Simulation summary

r²SCAN ΔSCF on r²SCAN+rVV10 geometries run on bare hexagonal La2O3(0001), B atom (in B2H6; bonded to 3 H, and to O of the surface) of reacted B2H6 (rearranged), coverage 0.83 per nm² (remark: not checked against measurements; other products may be lower) finished: initial-state contribution to the B 1s core-level shift relative to B bonded to 4 H and B in gas-phase B2H6 = -0.41 eV